DFT results

With HSE06, we obtain for the Cl_O-F_O associate in baddeleyite (zirconium dioxide) (charge -1, spin 1/2, on the O site with 3 Zr at a mean 2.09 Å and the O site with 3 Zr at a mean 2.09 Å, about C1 symmetry, nucleus: Zr with 6 O at 2.09 to 2.37 Å and 1 Cl at 2.49 Å, with the most spin) (remark: hardly checked against measurements for such a metal; this charge is never the stable one; much of the isotropic part may be the PAW potential's error; the isotropic part is numerically unsure by about 3 MHz; the orbital term is left out, and may be large; the isotropic part lacks core polarization) a zirconium-91 principal hyperfine coupling (smallest in magnitude) of 29.8 MHz, a ⁹¹Zr principal hyperfine coupling constant of intermediate magnitude of 56.2 MHz and a zirconium-91 principal hyperfine coupling (largest in magnitude) of 71.2 MHz.
Calculations on the Ga_Hf-N_O associate in HfZrO4 (HZO) in Pc (polar orthorhombic phase, Hf and Zr in alternate (001) planes, charge +1, spin 1/2, on the O site with 2 Hf and 1 Zr at a mean 2.11 Å, about C1 symmetry, nucleus: Zr with 7 O at 2.04 to 2.31 Å, 3.08 Å from the atom with the most spin) with HSE06 (remark: the isotropic part is numerically unsure by about 3 MHz; the isotropic part lacks core polarization) yield a zirconium-91 principal hyperfine coupling (smallest in magnitude) of -15.7 MHz, a ⁹¹Zr principal hyperfine coupling constant of intermediate magnitude of -15.9 MHz and a zirconium-91 principal hyperfine coupling (largest in magnitude) of -24.0 MHz.